Calculated properties

At the LDA+SOC level, YInGaAlN<sub>4</sub> (Pm, #6) (remark: doubtful: it includes the strain energy of another functional's geometry) shows an enthalpy of mixing ΔH<sub>mix</sub> from the Pmm2 end members YGa<sub>2</sub>AlN<sub>4</sub> and YIn<sub>2</sub>AlN<sub>4</sub> of 0.912 meV atom⁻¹.